Formula, Symmetry, Case, Method, Remark, Highest-frequency Γ mode without LO–TO splitting [cm^-1]
MoNb5, Cmmm, uniaxially strained by -3.6% along [010], DFT-r2SCAN, without LO-TO splitting, 237